Relaxed structures from a DFT study of Sn on Hf's site next to interstitial N in HfO2 (P21/c)

They can include metastable forms, forms that only their symmetry keeps from distorting, and reference structures, such as a clean host or a free molecule. Many lattices were held, and may come from another functional. Learned potentials proposed many of the starting structures, and made any amorphous part.

A supercell with the defect (47 Hf, 1 N, 96 O and 1 Sn atoms, net moment 1 μB), relaxed in HSE06:
145
Lattice="-4.2489 10.3633 -5.2169 4.2489 10.3633 5.2169 11.0918 -5.1816 -5.2374" pbc="T T T"
Sn 7.701 5.142 -8.76
O 6.195 6.445 -8.005
O 6.608 3.757 -7.697
O 6.629 9.026 -7.748
O 8.471 0.846 -7.034
O 3.365 6.052 -7.034
O 8.461 11.21 -7.018
O 8.383 5.794 -6.837
Hf 5.094 10.13 -6.765
Hf 5.06 4.966 -6.732
Hf 7.384 7.527 -6.396
Hf 7.316 2.33 -6.275
Hf 2.194 7.562 -6.309
O 9.069 8.639 -6.08
O 9.014 -1.698 -6.029
O 9.067 3.358 -6.03
O 3.9 3.466 -6.007
O 3.907 8.637 -6.031
O -1.204 8.66 -5.998
O 10.799 -3.823 -5.484
O 5.745 6.447 -5.374
O 5.729 11.619 -5.351
O 10.853 11.643 -5.353
O 5.735 1.241 -5.328
O 10.868 1.241 -5.346
O 0.635 6.438 -5.341
O 10.848 6.44 -5.34
O 0.616 11.637 -5.318
O 6.213 3.919 -5.104
O 1.109 9.113 -5.107
O 6.231 9.102 -5.142
O 8.042 1.706 -4.396
O 2.943 6.893 -4.421
O 8.037 6.947 -4.431
O 2.928 12.095 -4.417
O 8.022 12.08 -4.437
Hf 9.79 -2.396 -4.174
Hf 4.67 7.985 -4.163
Hf 9.764 7.999 -4.157
N -2.274 11.936 -4.234
Hf 9.716 13.135 -4.154
Hf 4.651 13.171 -4.15
Hf 4.656 2.801 -4.129
Hf 9.77 2.79 -4.139
Hf -0.437 7.963 -4.136
Hf -0.439 13.228 -4.114
Hf 6.873 0.191 -3.683
Hf 12.029 0.229 -3.725
Hf 1.77 5.397 -3.7
Hf 6.885 5.413 -3.729
Hf 11.983 5.41 -3.707
Hf 1.759 10.583 -3.691
Hf 6.858 10.563 -3.719
Hf 11.985 10.575 -3.712
Hf 6.875 15.761 -3.711
O 8.582 -0.893 -3.425
O 3.462 4.286 -3.385
O 8.599 4.322 -3.446
O 3.487 9.496 -3.432
O 8.594 9.506 -3.438
O 3.482 14.69 -3.428
O 8.582 14.66 -3.413
O -1.598 9.414 -3.346
O -2.352 12.796 -3.233
O 5.299 1.329 -2.717
O 10.431 1.333 -2.737
O 0.202 6.501 -2.726
O 5.301 6.504 -2.739
O 10.409 6.524 -2.74
O 0.19 11.69 -2.708
O 5.307 11.694 -2.744
O 10.411 11.67 -2.738
O 5.313 16.881 -2.736
O 5.776 -1.336 -2.498
O 0.664 3.845 -2.519
O 5.781 3.843 -2.498
O 10.898 3.851 -2.515
O 0.697 9.016 -2.492
O 5.791 9.022 -2.517
O 10.896 9.025 -2.512
O 0.691 14.211 -2.493
O 5.787 14.206 -2.51
O 2.484 0.874 -1.776
O 7.609 0.856 -1.807
O 2.494 6.031 -1.787
O 7.613 6.053 -1.83
O 12.708 6.059 -1.832
O 2.503 11.231 -1.808
O 7.613 11.235 -1.827
O 2.517 16.434 -1.811
Hf 4.215 -0.203 -1.517
Hf -0.896 4.97 -1.522
Hf 4.214 4.951 -1.513
Hf 9.33 4.973 -1.548
Hf -0.867 10.106 -1.47
Hf 4.221 10.148 -1.546
Hf 9.325 10.146 -1.545
Hf 4.225 15.331 -1.544
Hf -0.876 15.378 -1.543
Hf 1.273 2.391 -1.172
Hf 6.446 2.371 -1.091
Hf 11.539 2.376 -1.11
Hf 1.341 7.559 -1.081
Hf 6.435 7.55 -1.1
Hf 11.548 7.566 -1.094
Hf 1.318 12.736 -1.089
Hf 6.441 12.732 -1.097
Hf 1.343 17.936 -1.08
O 3.019 3.427 -0.758
O 8.164 3.458 -0.825
O 13.274 3.453 -0.831
O 3.063 8.637 -0.817
O 8.149 8.645 -0.814
O 3.045 13.825 -0.827
O 4.868 6.447 -0.117
O 9.984 6.438 -0.129
O 4.879 11.622 -0.143
O 0.281 3.925 0.106
O 5.365 3.941 0.107
O 10.469 3.927 0.094
O 0.241 9.114 0.119
O 5.358 9.113 0.11
O 10.458 9.098 0.103
O 0.251 14.303 0.113
O 5.355 14.295 0.099
O 0.201 19.5 0.151
O 7.183 6.903 0.784
O 12.304 6.891 0.78
O 2.02 7.01 0.834
O 2.061 12.097 0.794
O 7.183 12.077 0.797
O 2.071 17.263 0.801
Hf 3.777 13.178 1.048
Hf 3.785 8.013 1.089
Hf 8.895 7.99 1.072
Hf 6.009 5.417 1.521
Hf 6.009 10.575 1.514
O 2.814 4.631 1.683
O 2.629 9.537 1.796
O 7.721 9.49 1.818
O 2.616 14.678 1.802
O 4.453 11.709 2.437
O 4.487 6.575 2.514
O 4.919 9.061 2.744
Hf 3.341 10.179 3.696
